DFT results

## CH₃(ads) on Ru(0001) precovered with cyclopentadienyl (Cp) groups at 1.3 per nm², A = 1.59 nm²
rev-vdW-DF2 results
remark: this method missed its lab check on clean surfaces
energy of adsorption (negative = exothermic): -2.39 eV

## reactant complex of the gas-phase ligand exchange Ti(N(CH3)2)3Cp + Zn(C2H5)2 → Ti(N(CH3)2)2(C2H5)Cp + Zn(N(CH3)2)(C2H5), singlet spin state
PW6B95-D3(BJ)//ωB97X-D3(BJ) results
remark: not checked against measurements
relative enthalpy ΔH at 298 K (isolated reactants taken as zero): -39.0 kJ mol⁻¹

## Mo2C in Pbcn, Si migration by the vacancy mechanism, on Mo's site, paired with a vacancy of Mo, axes a < c < b, rich limits set by the pure elements or spontaneous vacancies, ignoring other compounds
optB86b-vdW on r²SCAN geometries results
remark: the same calculation in r2SCAN missed its lab check; diffusion in real samples may be far faster
activation energy for diffusion including vacancy formation in the molybdenum-rich limit: 5.01 eV
activation energy for diffusion including vacancy formation in the carbon-rich limit: 4.73 eV

## β-phase Si₃N₄ (0001) surface with areal densities of 6.0 NH₂/nm² and 6.0 NH/nm², band of the twist of NH2 bonded to Hf and Si (the highest in wavenumber of 3 such; one mode per cell) at the reacting site after the step N-H* + HfBr4 → N-HfBr3* + HBr, simulation cell of 1.5 nm²
r²SCAN+rVV10 results
remark: not checked against measurements; the product may have lower forms
I_IR per cell (E ⊥ surface): 4.1 km/mol

## amorphous In-Zn oxide (In:Zn = 1:3), O atom (bonded to 4 Zn; 3.84 Å from the defect) at an O vacancy with one H 2.4 Å away (charge -1; as H on metal; the missing O was bonded to 1 In and 3 Zn; the metals nearest to the vacant site are In at 1.7 Å, Zn at 1.8 Å, Zn at 2.0 Å, Zn at 2.3 Å and In at 3.3 Å)
LAK on r²SCAN geometries results
remark: such values missed their lab check; a learned potential made the glass; it may ionize in a larger cell; metals trap two of the electrons, and in HSE06 such forms are almost never as stable as charge +1
C_Q (e²qQ/h) of ¹⁷O: 3.48 MHz

## tetragonal magnesium fluoride, Pb incorporated on the Mg sublattice
DD-RSH-CAM results
most positive thermodynamically stable charge state: 2 e
lower limit of the stable charge states: -2 e

## dangling bond on a Si atom with two Si-Ge bonds and one Si-Si bond near the interface of a HfO₂/SiO₂ gate stack on Si₀.₇₅Ge₀.₂₅(001) pseudomorphically strained to Si, 0.6 Å into the Si0.75Ge0.25 from interface 4, the lower (001) face of Si0.75Ge0.25 against SiO2, total charge -1, reaction: Si-H → bare Si + H in a nearby bond
DFT-HSE06 results
remark: one path at one site in one model; the bonds that change differ from those named; this method missed its lab check
energy of the transition state relative to the neutral passivated site alone and an electron at the conduction edge of Si0.75Ge0.25: 2.60 eV
energy of the final state relative to the neutral passivated site alone and an electron at the conduction edge of Si0.75Ge0.25: 2.11 eV

## As vacancy near the interface of In₀.₅Ga₀.₅As strained in-plane to the InP(001) lattice, 6.6 Å into the In0.5Ga0.5As from interface 1, at a site bonded to 2 Ga + 2 In, Fermi level at the VBM of In0.5Ga0.5As, against grey As
DFT-HSE06 results
remark: one site in one model; not checked against measurements
defect formation energy in charge state +3: 2.64 eV
defect formation energy in charge state +2: 2.67 eV
defect formation energy in charge state +1: 2.12 eV
defect formation energy in charge state 0: 2.90 eV
defect formation energy in charge state -2: 4.75 eV

## monoclinic ZrO2 in P21/c, Mg on Zr's site next to N on O's site, charge +2, spin 1/2, on the O site with 3 Zr at a mean 2.09 Å, about C1 symmetry, nucleus: Zr with 7 O at 2.05 to 2.29 Å, 3.09 Å from the atom with the most spin
DD-PBE0 on HSE06 geometries results
⁹¹Zr nuclear quadrupole coupling constant (NQCC): 16.6 MHz
Voronoi spin population of the atom: 0.012 electrons

## 4H-SiC in P63mc, Al on Si's site next to As on Si's site, 4H polytype, charge 0, on the Si site with 4 C at 1.89 to 1.90 Å and the Si site with 4 C at 1.88 to 1.89 Å, atom: C with 2 Si at 1.87 Å, 1 As at 1.89 Å and 1 Al at 1.99 Å, 1.9 Å from the defect
PBEsol ΔSCF on r²SCAN geometries results
remark: such values missed their lab check
C 1s BE shift referenced to the same crystallographic site in the pristine host: 0.10 eV
C 1s core-level shift with respect to the site-averaged pristine bulk value: 0.13 eV

## amorphous HfO2 with 6.7 OH per nm², surface Hf atom (bonded to 6 O; 1.7 Å below the adsorbate-free surface's top heavy atom) beside the adsorbed product of the step O-H* + O-Hf(NEtMe)3* → (O)2Hf(NEtMe)2* + HNEtMe (earlier: Hf(NEtMe)4 binds at O-H and loses NEtMe as HNEtMe), coverage 0.84 per nm²
r²SCAN ΔSCF on r²SCAN+rVV10 geometries results
remark: its lab check passed, but had no case like this; one small patch, and a learned potential made the glass; the product may have lower forms; less sure for a transition metal in a compound
ΔBE(Hf 4f7/2) vs. the substrate peak: -0.03 eV
Hf 4f7/2 CLS in the initial-state approximation, relative to the substrate peak: -0.28 eV
final-state component of the Hf 4f7/2 CLS (referenced to the substrate line): 0.25 eV

## α-cristobalite SiO₂(101) surface with 4.9 NH₂/nm², band of the Si-N stretch of NH2 bonded to Si (one mode per cell) at the reacting site after the step N-H* + Hf(NEtMe)4 → N-Hf(NEtMe)3* + HNEtMe, simulation cell of 1.6 nm²
DFT-PBEsol results
remark: one of several forms of this termination; the product may have lower forms
average length of the stretching bonds: 1.696 angstrom

## Ta₅N₆ in P6₃/mcm, hexagonal, C interstitial migration, kick-out configuration with C in place of N at the energy minimum, taken at the highest saddle for 3D migration, with 3 N and 4 Ta around C
DFT-r2SCAN results
remark: the real crystal is probably full of vacancies, unlike this ideal one
net Bader charge of carbon: -1.08 e
Bader atomic volume of carbon: 7.3 Å^3

## gas-phase reaction WOCl₃F + HCl → WOCl₄ + HF
ωB97X-D3(BJ) results
r(W–F) of the reacting bond in the first reactant: 1.86 angstrom
Mayer bond order of the reacting W-F bond in the first reactant: 0.99
Hirshfeld charge of W in the first reactant: 0.76 e
reacting H-Cl bond distance in reactant 2: 1.28 angstrom
H-Cl Mayer BO (reacting bond, reactant 2): 0.99

## regular As-As bond with added O near the interface of Al₂O₃ on As-terminated GaAs(001), d = 1.0 Å into GaAs, interface 1: upper As-term. GaAs(001)/Al₂O₃
DFT-HSE06 results
remark: one site in one model; a metastable level; the passivant doesn't stay bonded at the defect; the defect moves or rebonds away from this site; includes a wider rearrangement of the stack; this method missed its lab check
E_t − E_v (+2/+1), GaAs: 0.42 eV
E_t − E_v (0/-1), GaAs: 1.20 eV
E_t − E_v (-1/-2), GaAs: 0.11 eV

## O vacancy with added H and F near the interface of orthorhombic Hf0.5Zr0.5O2(100) on amorphous SiO2, 0.3 Å from interface 1, on the orthorhombic Hf₀.₅Zr₀.₅O₂ side
DFT-r2SCAN results
remark: one site in one model; this method missed its lab check
O–H bond length in charge state +2: 0.976 angstrom
harmonic O-H stretch wavenumber, charge state +2: 3517 cm-1
anharmonically corrected O-H stretching frequency, q = +2: 3305 cm-1
harmonic O–D stretching frequency, charge state +2: 2561 cm-1
anharmonic stretch wavenumber of the O-D bond, charge +2: 2448 cm-1